DFT results

When Ru substituting for Ni (next to 3 Ge, 3 Ni, 1 Pt and 3 Si) in Pt3Ni5Ge3Si5 in Cm (1 in 10) is calculated with DFT (PBEsol), the substitution energy is -0.1 eV.
When Zr<sub>Bi</sub> (site 1 of 2) in rhombohedral BaBiO<sub>3</sub> (1/8 substitution) is calculated with hybrid DFT (HSE06) (remark: doubtful: it includes the strain energy of another functional's geometry), the substitution energy is -7.4 eV.
When O substituting for C in Mo3Al2C in P4132 (1 in 4) is calculated with MS0 (remark: doubtful: it includes the strain energy of another functional's geometry), the substitution energy is -1.5 eV.
When S substituting for As (site 1 of 2) in Al3PAsSb in P3m1 (1 in 8) is calculated with TM (remark: doubtful: it includes the strain energy of another functional's geometry), the substitution energy is 0.0 eV.
We ran DFT (r2SCAN) on Ga<sub>Cd</sub> in ordered Mg<sub>0.75</sub>Cd<sub>0.25</sub>O in Pmn2<sub>1</sub>, #31 (1/4 substitution) and found that its substitution energy is -0.4 eV.
We ran hybrid DFT (HSE06) on Ga substituting for Ge in Li2PbGeCl6 in R3 (1 in 4) (remark: doubtful: it includes the strain energy of another functional's geometry) and found that its substitution energy is 0.2 eV.
We ran DFT (LDA) on Au<sub>Zn</sub> in V-Ir-Zn compound V<sub>2</sub>Ir<sub>3</sub>Zn in P4/mmm, #123 (1/4 substitution) (remark: doubtful: it includes the strain energy of another functional's geometry) and found that its substitution energy is 1.6 eV.
We ran WC on P<sub>Se</sub> in silver gold selenide Ag<sub>3</sub>AuSe<sub>2</sub> in I4<sub>1</sub>32, #214 (1/8 substitution) (remark: doubtful: it includes the strain energy of another functional's geometry) and found that its substitution energy is 0.7 eV.